When alpha-oxovanadium(IV) sulfate (space group No. 85) is calculated with r2SCAN+U+rVV10 and HSE06, the highest polar longitudinal frequency is 1248 cm-1.